First-principles data

optB88-vdW gives SrZrAsPO8 (Cm) (remark: doubtful) an electron effective mass m* of 1.46 m_0.

PBEsol+D3(BJ)-ATM predicts that tetragonal MgGa2Se4 (P-42m, tetragonal) has an electron effective mass m* of 0.16 m_0.

LAK gives triclinic HgGaAlSeTe3 (P1, triclinic) (remark: doubtful) an electron effective mass m* of 0.17 m_0.

WC predicts that trigonal Mg2PbS3 (P-3m1, trigonal) has an electron effective mass m* of 0.38 m_0.

DFT (PBEsol) predicts that tetragonal LiZnPSe4 (I-4, tetragonal) has an electron effective mass m* of 0.97 m_0.

DFT (PBEsol) predicts that tetragonal AgCuAl2S4 (I-4, tetragonal) has an electron effective mass m* of 0.20 m_0.

DFT (PBEsol) predicts that trigonal TiSi2C3 (P3m1, trigonal) (remark: doubtful) has an electron effective mass m* of 0.83 m_0.

r2SCAN meta-GGA predicts that tetragonal AgCuHgSiS4 (I-4, tetragonal) has an electron effective mass m* of 0.17 m_0.